Calculated properties

| Crystal | Space group | System | Method | Remark | Result |
|---|---|---|---|---|---|
| PtAg3 | Pm-3m | +3% strain applied along the [111] axis | DFT-r2SCAN | doubtful: differences from other cells or methods may come from unequal k-meshes, smearings or other settings | lowest optical phonon frequency at Γ (imaginary shown as negative) 102.0 1/cm |
| Ge3SnS2Se2 | Cmmm | - | PET-MAD-S 1.6 (machine-learned potential) | - | lowest optical phonon frequency at Γ (imaginary shown as negative) -162.0 1/cm |
| RaAuSeF | P4/nmm | -0.5% (110) biaxial strain | DFT-PBEsol | - | lowest optical phonon frequency at Γ (imaginary shown as negative) -55.40 1/cm |
| Ag2ZnSnS4 | I-42m | -1% (110) biaxial strain | PET-OMAD-S (machine-learned potential) | - | lowest optical phonon frequency at Γ (imaginary shown as negative) 48.01 1/cm |
| Hf8Pd | I4/mmm | - | DFT-PBEsol | - | lowest optical phonon frequency at Γ (imaginary shown as negative) 53.34 1/cm |
| Ga2SSe2 | Cc | - | DFT-r2SCAN | - | lowest optical phonon frequency at Γ (imaginary shown as negative) 60.44 1/cm; average electronic part of the relative permittivity 6.222; orientationally averaged refractive index in the long-wavelength limit 2.494 |
| SrAg2Ga | R-3m | -1.6% strain applied along the [1-100] axis | DFT-r2SCAN | - | lowest optical phonon frequency at Γ (imaginary shown as negative) 43.93 1/cm |
| Al3NP2 | P-4m2 | -1.5% strain applied along the [001] axis | DFT-r2SCAN | - | lowest optical phonon frequency at Γ (imaginary shown as negative) 103.1 1/cm; average κL at 300 K 33.48 W m⁻¹ K⁻¹; 300 K lattice thermal conductivity (LTC) transverse to the c axis 38.37 W m⁻¹ K⁻¹; c-axis component of the lattice thermal conductivity tensor at 300 K 23.68 W m⁻¹ K⁻¹; isotopically pure lattice thermal conductivity κ_pure at 300 K, averaged over x, y and z 33.48 W m⁻¹ K⁻¹ |